First-principles data

With hybrid DFT (HSE06), we obtain for Zn$_{2}$PdMg$_{4}$ (space group No. 166) an electronic density of states near the Fermi level (within about 0.2 eV) of 0.269 states/eV per atom, a Voigt–Reuss–Hill shear modulus of 18.49 GPa, a modulus of elasticity (Hill average) of 49.54 GPa, an elastic stiffness c11 of 97.10 GPa, an elastic stiffness c12 of 47.34 GPa and an elastic stiffness c13 of 21.13 GPa.
With DFT (r2SCAN), we obtain for CuBa$_{2}$F$_{6}$ (space group No. 139) an electronic density of states near the Fermi level (within about 0.2 eV) of 0.055 states/eV per atom, a spin polarization near E$_{F}$ of -100 % and a largest atomic spin magnetic moment of 0.768 Bohr magnetons.
Calculations on MgLaCa (space group No. 107) with rMS-RPBEl yield an electronic density of states near the Fermi level (within about 0.2 eV) of 1.177 states/eV per atom and an average v$_{F}$ of 2.468 10⁵ m/s.
With HISS, we obtain for CoV$_{3}$ (space group No. 223) (ε$_{biax}$ = -2% in the (110) plane) an electronic density of states near the Fermi level (within about 0.2 eV) of 0.267 states/eV per atom, a strain-induced change in total energy of 14.03 meV/atom and a direction-averaged in-plane stress σ$_{ip}$ (positive for tension) of -9.753 GPa.
Calculations on InAg$_{2}$Cu$_{3}$ (space group No. 5) with DFT (r2SCAN) yield an electronic density of states near the Fermi level (within about 0.2 eV) of 0.272 states/eV per atom.
Calculations on Sn3CdS4 (space group Pm-3m) (-2.4% biaxial strain in the (001) plane) with DFT-LDA yield an electronic density of states near the Fermi level (within about 0.2 eV) of 0.167 states/eV per atom, a strain-induced change in total energy of 14.94 meV/atom and a direction-averaged in-plane stress σ$_{ip}$ (positive for tension) of -4.812 GPa.
Calculations on CuCo$_{2}$Mo (space group No. 139) with DFT (PBEsol) yield an electronic density of states near the Fermi level (within about 0.2 eV) of 0.630 states/eV per atom and an average v$_{F}$ of 3.530 10⁵ m/s.
With rev-vdW-DF2, we obtain for Ir$_{3}$Pt$_{4}$W (space group No. 139) an electronic density of states near the Fermi level (within about 0.2 eV) of 1.044 states/eV per atom.
With AM05, we obtain for Cr$_{5}$Ti$_{3}$ (space group No. 229) an electronic density of states near the Fermi level (within about 0.2 eV) of 1.451 states/eV per atom, a spin polarization near E$_{F}$ of -25.15 % and a largest atomic spin magnetic moment of 0.613 Bohr magnetons.
Calculations on CoNi5Ti (space group I4mm) with OFR2 yield an electronic density of states near the Fermi level (within about 0.2 eV) of 1.360 states/eV per atom, a spin polarization near E$_{F}$ of -54.02 % and a largest atomic spin magnetic moment of 1.776 Bohr magnetons.
Calculations on CdO (cadmium monoxide) (space group No. 225) (ε$_{biax}$ = +0.8% in the (001) plane) with optB86b-vdW yield an electronic density of states near the Fermi level (within about 0.2 eV) of 0.232 states/eV per atom, an average v$_{F}$ of 2.171 10⁵ m/s, a strain-induced change in total energy of 0.897 meV/atom and a direction-averaged in-plane stress σ$_{ip}$ (positive for tension) of 1.554 GPa.
With MVS, we obtain for GaPdGd (space group No. 189) an electronic density of states near the Fermi level (within about 0.2 eV) of 0.632 states/eV per atom, a spin polarization near E$_{F}$ of 1.06 % and a largest atomic spin magnetic moment of 6.865 Bohr magnetons.